Simulation summary

PBEsol, quasi-harmonic to first order gives Y5S4 (R-3m) a linear thermal expansivity α averaged from 300 K to 1000 K using the PBEsol functional of 12.3 ppm/K, an average linear thermal expansion coefficient at 300 K (PBEsol) of 11.5 ppm/K and an average Grüneisen parameter at 300 K (PBEsol) of 1.65.
PBEsol, quasi-harmonic to first order gives PrNdSb2 (R-3m) a linear thermal expansivity α averaged from 300 K to 1000 K using the PBEsol functional of 10.4 ppm/K, an average linear thermal expansion coefficient at 300 K (PBEsol) of 10.3 ppm/K, an average Grüneisen parameter at 300 K (PBEsol) of 1.45 and a PBEsol temperature derivative of pressure at constant volume at 300 K of 1.86 MPa/K.
PBEsol, quasi-harmonic to first order gives Ga2Nb3 (P4/mbm) a linear thermal expansivity α averaged from 300 K to 1000 K using the PBEsol functional of 7.6 ppm/K, an average linear thermal expansion coefficient at 300 K (PBEsol) of 7.1 ppm/K and an average Grüneisen parameter at 300 K (PBEsol) of 1.63.
PBEsol, quasi-harmonic to first order predicts that EuHfZr2N4 (R3m) has a linear thermal expansivity α averaged from 300 K to 1000 K using the PBEsol functional of 8.3 ppm/K, an average linear thermal expansion coefficient at 300 K (PBEsol) of 7.2 ppm/K, an average Grüneisen parameter at 300 K (PBEsol) of 1.74 and a PBEsol temperature derivative of pressure at constant volume at 300 K of 4.71 MPa/K.